Computed values

TaScBa2O6 (space group #123), chlorine-for-oxygen substitution (ClO) (next to 1 Ta), 1 of 24 replaced
functional: r²SCAN+D3(BJ)
remark: doubtful
net spin magnetic moment per cell: 0.111 μB
maximum spin magnetic moment on a single atom: 0.011 μB

Al2PAs (space group #8), neutral vacant arsenic site (VAs) (site 3 of 3), periodic cell with 48 atoms
functional: DFT (LDA)
remark: doubtful
net spin magnetic moment per cell: 0.000 μB
maximum spin magnetic moment on a single atom: 0.000 μB

W2GaCuO8 (space group #3), neutral vacant tungsten site (VW) (6-fold site), periodic cell with 24 atoms
functional: DFT (PBEsol)
net spin magnetic moment per cell: 2 μB
maximum spin magnetic moment on a single atom: 0.389 μB

Bi2O2Se (space group #139), nitrogen-for-oxygen substitution (NO), 1 of 10 replaced
functional: DFT (PBEsol)
remark: doubtful
net spin magnetic moment per cell: 0.981 μB

GeSi2N4 (space group #6), gallium-for-germanium substitution (GaGe) (site 1 of 2), 1 of 4 replaced
functional: DFT (r2SCAN)
remark: doubtful: the moment doesn't fit the electron count, so bands are partly filled on this k-mesh
net spin magnetic moment per cell: 0.751 μB
maximum spin magnetic moment on a single atom: 0.196 μB

MnSe (space group C2/m), neutral Se-on-Mn antisite, under +2% of biaxial strain in the (11-20) plane, 36-atom cell
functional: hybrid DFT (HSE06)
remark: doubtful
net spin magnetic moment per cell: 3 μB

TiZr2HfO8 (space group #82), neutral vacant hafnium site (VHf), periodic cell with 48 atoms
functional: r²SCAN+D3(BJ)-ATM
net spin magnetic moment per cell: 4 μB
maximum spin magnetic moment on a single atom: 0.743 μB

TiSiO4 (space group #65), silver-for-silicon substitution (AgSi), 1 of 4 replaced
functional: DFT (PBE)
remark: doubtful
net spin magnetic moment per cell: 0.500 μB
maximum spin magnetic moment on a single atom: 0.169 μB